Cl on C's site next to a vacancy of Si in 4H-SiC [P63mc] (on the hexagonal site of C and the quasi-cubic site of Si, net spin 1 μB at charge 0 and 0 μB at charge -1) was studied in HISS (remark: such values missed their lab check), where its full width at half maximum of the emission band at 0 K for electron capture at charge 0 equals 0.45 eV and its emission bandwidth at 0 K for hole capture by a center of charge -1 equals 0.43 eV.